compound & symmetry & system & functional & remark & result & lab value \\
\hline
MnFePtNi & Pmmm & - & WC & not the ground state & density of states within about 0.2 eV of the Fermi level 1.109 states/eV per atom; mean Fermi velocity 2.955 10⁵ m/s; spin polarisation near the Fermi level 29.98 %; largest spin moment on one atom 2.511 μB & - \\
TaGeSi & Fdd2 & +0.5% uniaxial strain along [100] & DFT (r2SCAN) & - & density of states within about 0.2 eV of the Fermi level 0.255 states/eV per atom; energy relative to the unstrained cell 0.373 meV/atom; uniaxial stress, positive in tension 1.667 GPa & - \\
AuIn4 & Ccce & +1% biaxial strain in the (010) plane & SCAN & - & density of states within about 0.2 eV of the Fermi level 0.370 states/eV per atom & - \\
RuRh & C2 & at 12 GPa & AM05 & - & density of states within about 0.2 eV of the Fermi level 0.860 states/eV per atom & - \\
NbWSSe3 & P3m1 & - & r²SCAN+rVV10 & - & density of states within about 0.2 eV of the Fermi level 0.472 states/eV per atom & - \\
bcc tantalum & - & - & SCAN & - & density of states within about 0.2 eV of the Fermi level 1.275 states/eV per atom; mean Fermi velocity 6.391 10⁵ m/s; shear modulus (Hill average) 61.11 GPa; Young's modulus (Hill average) 167.3 GPa; elastic constant C11 296.1 GPa; elastic constant C12 170.1 GPa & shear modulus 68.61 GPa (cubic, 298 K), Young's modulus 186 GPa (body-centered cubic, 298 K), C11 260.9 GPa (single crystal, 300 K, adiabatic), C12 161 GPa (bcc, single crystal, 298 K) \\
HfSnSe4 & P4/mmm & at 2 GPa & DFT (PBE) & - & density of states within about 0.2 eV of the Fermi level 0.576 states/eV per atom & - \\
AuCu3-type ThSn3 & Pm-3m & - & DFT (r2SCAN) & - & density of states within about 0.2 eV of the Fermi level 0.703 states/eV per atom & - \\
GeSiCSn & Pmm2 & at 8 GPa & SCAN & - & density of states within about 0.2 eV of the Fermi level 0.231 states/eV per atom; mean Fermi velocity 9.197 10⁵ m/s & - \\
Hf2Ti3N5 & R-3m & +1% uniaxial strain along [11-20], other dimensions held & DFT (PBE) & - & density of states within about 0.2 eV of the Fermi level 0.399 states/eV per atom; energy relative to the unstrained cell 1.452 meV/atom; uniaxial stress, positive in tension 4.619 GPa & - \\
NbMnB2 & Amm2 & - & DFT (PBE) & - & density of states within about 0.2 eV of the Fermi level 0.499 states/eV per atom; mean Fermi velocity 3.092 10⁵ m/s; spin polarisation near the Fermi level 37.57 %; largest spin moment on one atom 2.143 μB & - \\
Ga3AlN3P & P3m1 & - & PBE+D3(BJ) & - & density of states within about 0.2 eV of the Fermi level 0.059 states/eV per atom & - \\